Simulation summary

| formula | case | functional | remark | ²⁷Al Fermi contact coupling A_iso [MHz] | ²⁷Al anisotropic hyperfine constant b (A∥ = a + 2b) [MHz] |
|---|---|---|---|---|---|
| corundum (aluminum(III) oxide) | iridium interstitial, charge 0, spin 1/2, about C1 symmetry, nucleus: Al with 6 O at 1.85 to 1.97 Å, 4.11 Å from the atom with the most spin | DD-PBE0 on HSE06 geometries | this charge is never the stable one; the isotropic part lacks core polarization | 16.5 | 1.43 |
| aluminium nitride | titanium on the aluminum site adjacent to magnesium on the aluminum site, charge +1, spin 1/2, about Cs symmetry, nucleus: Al with 4 N at 1.87 to 1.91 Å, 1.91 Å from the atom with the most spin | hybrid DFT (HSE06) | the isotropic part lacks core polarization | -27.0 | 1.24 |